DFT results

Crystal & Symmetry & Functional & Result \\
\hline
C10H10N2O3 & P-1 & r²SCAN+rVV10 & volume 8.4 Å³/atom \\
Hf$_3$Fe$_8$In & R3m & r2SCAN & formation energy -0.19 eV/atom \\
RbMnPuO$_6$ & P312 & r2SCAN & net magnetic moment 0.44 μB/atom \\
SmTbO$_2$Te & I4mm & r2SCAN & hole mass (in the ab plane) 0.34 m_e; hole mass (along c) 3.9 m_e \\
Y$_4$SnGeN$_2$ & P$\bar{6}$m2 & r2SCAN & absorption of a small sphere in water (400 to 700 nm) 22 μm²/μm³; absorption of a small sphere in water (700 to 1350 nm) 5.1 μm²/μm³ \\
Ca$_3$LaFe$_4$O$_{12}$ & Pm & r²SCAN+U & electrons per atom (filled shells, O 2p) 5.1; band centre from the Fermi level (filled shells, O 2p) -2.97 eV \\
Cu$_3$Se$_2$ & R3m & r2SCAN & mean Bader charge (Cu) 0.45 e; mean Bader charge (Se) -0.67 e \\
Ba$_4$Zr$_3$O$_{10}$ & I4/mmm & r2SCAN & mean electron effective mass 0.57 m_e \\
Pb2Ga2S5 & Pbca & r2SCAN & nearest neighbours (Ga–S) 2.24 Å; nearest neighbours (Pb–S) 2.84 Å \\
CoPd$_2$Pt$_5$ & I4/mmm & r2SCAN & shear modulus 80.2 GPa; Young's modulus 216 GPa; Poisson ratio 0.35; density 17.5 g/cm³; hydrostatic bulk modulus 233 GPa; universal anisotropy index 0.39 \\
La$_3$NiIr$_2$Zn$_3$ & P$\bar{6}$2m & r2SCAN & shear modulus 12.2 GPa; Young's modulus 35.0 GPa; Poisson ratio 0.43; density 9.51 g/cm³; hydrostatic bulk modulus 80.3 GPa; universal anisotropy index 36 \\
cadmium titanate & Pmc2$_1$ & r²SCAN shifted to the HSE06 gap & refractive index at long wavelengths 2.33; electronic permittivity 5.44; refractive index at 589 nm 2.43; birefringence at long wavelengths 0.023; birefringence at 589 nm 0.025; Abbe number 19 \\
Hf3Ti4Bi2 & C2/m & r2SCAN & states at the Fermi level per eV per atom of its element (Hf 5d) 0.65; states at the Fermi level per eV per atom of its element (Ti 3d) 0.86; states at the Fermi level per eV per atom of its element (Bi 6s) 0.015; states at the Fermi level per eV per atom of its element (Bi 6p) 0.095 \\
TiP4O12 & C2/c & r2SCAN & mean electron effective mass 5.40 m_e \\
Sc$_3$RhZn$_2$ & Cmmm & r2SCAN & interband ε2 (0.5 eV) 62; interband ε2 (0.75 eV) 32; interband ε2 (1 eV) 23; interband ε2 (1.25 eV) 17; interband ε2 (1.5 eV) 17; interband ε2 (2 eV) 13 \\
CrMn2Fe5 & I4/mmm & r2SCAN & site moments (Cr) -2.80 μB; site moments (Mn) 3.08 μB \\
cerium diantimonide & Cmce & r²SCAN+rVV10 & mean Bader basin volume (Ce) 22.2 Å³; mean Bader basin volume (Sb) 32.8 Å³ \\
La$_5$Sc$_4$Ag$_4$ & I4/m & r2SCAN & electrons outside the atoms per formula unit 0.30 \\
Sc7PBr12 & R-3 & HSE06 & calculated least direct gap 0.30 eV; calculated band gap with spin-orbit coupling 0.30 eV; calculated least direct gap with spin-orbit coupling 0.30 eV \\
Si$_2$HI & P2$_1$ & r²SCAN+rVV10 shifted to the HSE06 gap & calculated onset above band gap 0.48 eV; onset of direct absorption at 10 per μm 3.48 eV; direct absorption at 589 nm 0.80 per μm; efficiency of an ideal solar cell 0.5 μm thick by direct absorption 16.3 % \\
BaSr$_2$Si$_3$O$_9$ & P$\bar{1}$ & r²SCAN + SOC & valence spin splitting 0.00 meV; valence spin splitting coefficient α 0.00 eV Å; conduction spin splitting 0.00 meV; conduction spin splitting coefficient α 0.00 eV Å \\
SrLaGa$_4$ & Immm & r2SCAN & mean Bader charge (Sr) 1.37 e; mean Bader charge (La) 1.50 e; mean Bader charge (Ga) -0.72 e \\
Fr2C2O4·H2O & C2/c & r2SCAN & formation energy -1.47 eV/atom \\
Pd$_4$ZnIn$_3$ & P4/mmm & r2SCAN & unscreened plasma energy of free electrons 7.20 eV; least unscreened plasma energy over polarisations 6.50 eV; lowest plasmon 11.83 eV; plasmonic quality −ε1/ε2 at 633 nm 1.5; sunlight absorbed by an opaque piece 28 %; daylight through a 10 nm film 55 % \\